MACE-MPA-0 (machine-learned potential) predicts that GePb2O6 (space group C2) has a formation enthalpy of -1.18 eV/atom. PET-OMat-S (machine-learned potential) predicts that Ni3PtCo3Fe (space group P4mm) has a lowest optical-branch frequency at the BZ center (negative for an imaginary mode) of 120.1 1/cm. As measured, CdO (cubic, Fm-3m) has a Debye temperature of 415 K. MACE-MPA-0+D3(BJ) (machine-learned potential) gives wurtzite CdO (space group P63mc) a C44 of 17.54 GPa, a Poisson's ratio from the Hill-averaged bulk and shear moduli of 0.423, an isotropic aggregate VP of 4.274 km s⁻¹, a polycrystalline transverse sound velocity of 1.560 km s⁻¹ and a ΘD (elastic) of 206.6 K. SevenNet-0 (machine-learned potential) gives In4PAsSb2 (space group R3m) (+2% biaxial strain in the (0001) plane) a strain energy of 4.555 meV atom⁻¹ and a direction-averaged in-plane stress σip (positive for tension) of 1.138 GPa. r²SCAN gives akimotoite (MgSiO3) (space group R-3) (biaxially strained by +3% in the (0001) plane, cell otherwise fixed) a lowest optical-branch frequency at the BZ center (negative for an imaginary mode) of 263.4 1/cm. LDA predicts that Ga2InAlO6 (space group R3) (lattice parameters set to ScInGa2O6 values) has a conduction-band effective mass of 0.22 mₑ. PET-OMat-S (machine-learned potential) predicts that NbTaLi16P8O (space group R3) has an average volume per atom of 16.1 Å^3/atom. RPBE predicts that MgGa5P4 (space group R3m) has an average volume per atom of 23.0 Å^3/atom. HSE06 gives ZrHfSrBaO6 (space group P42/mmc) a calculated bandgap of 5.01 eV. SevenNet-0 (machine-learned potential) predicts that ZnSnS2 (space group P-6m2) (remark: doubtful: it includes the strain energy of another functional's geometry) has a formation enthalpy of -0.44 eV/atom. GGA-PBEsol gives Cd2PF (space group R-3m) (pressurized to 10 GPa) a crystal density of 7.730 g/cm3, an average nearest-neighbour interatomic distance of 2.675 angstrom, a shortest F–neighbor distance in the first coordination shell of 2.675 angstrom, a longest F bond length in the first coordination shell of 2.677 angstrom and a volume strain εV of -16.20 %. PET-OMat-S (machine-learned potential) predicts that VTi2Zr2N5 (space group R3m) (remark: without LO-TO splitting) has a highest optical phonon frequency at Γ of 561 1/cm. PET-OMat-S+D3(BJ) (machine-learned potential) predicts that 2H-SiC (biaxially strained by +1% in the (0001) plane, cell otherwise fixed) has a strain energy of 3.874 meV atom⁻¹ and a direction-averaged in-plane stress σip (positive for tension) of 5.873 GPa. HSE06@PBE gives HfGeSi2O8 (space group Pmmm) (at 10 GPa) a calculated bandgap of 3.79 eV. r²SCAN predicts that W2Mo2SeSTe6 (space group Pm) (remark: doubtful: it includes the strain energy of another functional's geometry) has a formation enthalpy of -0.35 eV/atom. PBE+D3(BJ) predicts that Zr3STe5 (space group P3m1) (under biaxial strain of -1% in the (0001) plane) has a relative change in the (0001) interplanar spacing of 0.710 %.